Computed values

Q: What does r2SCAN+rVV10 give for the etch step (*Ge)3GeBr + H(g) → (*Ge)2GeHBr + *Ge• (H• breaking the Ge-Ge back bond) on Ge(111) surface with each topmost Ge atom bonded to one Br atom (1.25 nm² cell) (remark: this method missed its lab check on barriers; a lower path may exist; for an etchant aimed at that atom, though a free one may go elsewhere; semilocal DFT tends to lower or remove radicals' barriers; the saddle may be that of another motion)?
A: The Ea (from the adsorbed state) is 0.24 eV, the ΔE‡ measured from the separated reactants is 0.16 eV, the reverse barrier is 0.80 eV and the overall reaction barrier, taken as the greatest climb from any state to one after it is 0.24 eV.

Q: What does rev-vdW-DF2//r2SCAN+rVV10 give for the etch step (*N)2(*NH)SiH + HCl(g) → (*N)2(*NH)SiCl + H2(g) (HCl replacing H) on β-Si3N4(0001) with NH2 and NH coverages of 6.0 and 6.0 nm⁻² (1.50 nm² cell) (remark: r2SCAN+rVV10 missed its lab check on barriers; a higher saddle may lie on the way; a proton is already shared or passed in the adsorbed state)?
A: The Ea (from the adsorbed state) is 1.87 eV.